compound  symmetry  functional  bulk modulus B$_0$ [GPa]
CuLu$_3$O$_6$  P$\bar{1}$, #2  r2SCAN+U  167
Mg$_2$Lu$_2$O$_5$  Cmcm, #63  DFT (r2SCAN)  155
AuSr$_{12}$Tl$_{11}$Br$_{24}$Cl$_{12}$  Imm2, #44  r2SCAN+rVV10  23
RuNiW$_2$  I4/mmm, #139  DFT (r2SCAN)  306
Mg2IrZn  Fm-3m  r2SCAN+rVV10  110
MoTaBa$_2$O$_6$  Fm$\bar{3}$m, #225  DFT (r2SCAN)  173
MnGa(AsF6)F6  P1  r2SCAN+U+rVV10  25
Nb$_4$Sc$_4$F$_{27}$  P$\bar{1}$, #2  DFT (r2SCAN)  52